[r2SCAN+rVV10//rev-vdW-DF2] an adlayer of SiH on Si-terminated tetragonal MoSi2(112), 1.24 nm² cell (remark: not checked against measurements; lies above a mixture of thinner and denser layers in rev-vdW-DF2): adsorbate formation energy averaged over the layer, 2.4 nm⁻², with chemical potentials set by SiH4(g) and H2(g) = -0.23 eV
[PBE0-D3(BJ)//ωB97X-D3(BJ)] reactant complex of the gas-phase ligand exchange Cu(acac)2 + SiH2Cl2 → Cu(acac)Cl + SiH2ClOC(CH3)(CHC(CH3)(O)), doublet; acac: acetylacetonate (remark: not checked against measurements): ΔH(298 K) relative to separated reactants = -24.3 kJ/mol